{"compound": "α-cristobalite SiO2(101) slab with single (Q3) silanols at a coverage of 4.9 nm⁻²", "system": "C atom (bonded to 3 H and N; one of 2 alike) of intact adsorbed AlH3(NEtMe2), at a coverage of 0.61/nm²", "method": "PBEsol ΔSCF on r²SCAN+rVV10 geometries", "remark": "its lab check passed, but had no case like this", "C 1s binding energy (referenced to the vacuum level of the adsorbate-free surface, calibrated to one measured line) [eV]": 291.62}